C$_{12}$H$_{9}$ClN$_{4}$Pt (space group No. 15) by r2SCAN+rVV10 shifted to the HSE06 gap → long-wavelength refractive index 1.97, high-frequency dielectric constant 3.87, optical constant n at 589 nm 2.06, optical birefringence (λ → ∞) 0.537, optical birefringence at 589 nm 0.642, V-number 13
K2LaYS4 (space group P2/m) by r2SCAN+rVV10 shifted to the HSE06 gap → direct-transition absorption onset at α = 1 × 10⁴ cm⁻¹ 3.65 eV, calculated E$_{onset}$ − E$_{g}$ 0.33 eV, direct-transition absorption onset at α = 10 × 10⁴ cm⁻¹ 3.90 eV, direct-transition absorption coefficient α(589 nm) 0.00 per μm, ideal solar cell efficiency for a 0.5 μm thick absorber with direct absorption only 0.7 %
BaPt$_{2}$SnSb (space group No. 129) by DFT-r2SCAN → L* 78, redness (a*) -4, CIELAB b* 20, chroma in the CIE L*a*b* colour space 20
RbCoSbF6 (space group P3) by r2SCAN+U → nearest-neighbour bond length d(Co–F) 1.99 Å, nearest-neighbour bond length d(Sb–F) 2.07 Å, nearest-neighbour bond length d(Rb–F) 2.77 Å